First-principles data

formula & symmetry & case & method & remark & result \\
\hline
ZnAgMg$_2$Ba & I4mm & gold at the silver position ($\mathrm{Au_{Ag}}$), 1 in 9 & vdW-DF2 & - & density of states within about 0.4 eV of the Fermi level 0.642 states/eV per atom \\
RhLaGeO & P4/nmm & (100) face, 10.3 Å film & r2SCAN meta-GGA & - & surface energy 1.4 J/m2 \\
ScGa2AlN4 & P-4m2 & neutral Sc-on-Al antisite, 32-atom cell & HSE06 hybrid DFT & - & calculated widest gap near the Fermi level 3.638 eV; calculated gap between filled and empty levels 3.638 eV \\
SnCuHf & P4/nmm & manganese at the hafnium position ($\mathrm{Mn_{Hf}}$), 1 in 8 & GGA-PBEsol & doubtful & substitution energy 3.1 eV \\
Ag$_3$CuZn$_4$ & R-3m & - & SevenNet-0 (machine-learned potential) & - & shear modulus (Hill average) 11.65 GPa; Young's modulus (Hill average) 33.48 GPa; highest zone-centre vibration of the computed cell 192.5 cm⁻¹; energy of mixing from ZnAg and ZnCu in the Fd-3m structure 12.21 meV/atom; Poisson's ratio (Hill average) 0.436; longitudinal speed of sound in a polycrystal 3.469 km/s \\
Ba$_2$SO & P-4m2 & - & HSE06 hybrid DFT & - & calculated band gap 3.3 eV \\
La$_7$Sr & Immm & (010) face, 11.4 Å film & MS1 & doubtful: it includes the strain energy of another functional's geometry & surface energy 0.7 J/m2 \\
La$_2$Mg$_2$Sb$_2$N & I4/mmm & - & vdW-DF3-opt2 & - & density of states within about 0.2 eV of the Fermi level 0.353 states/eV per atom \\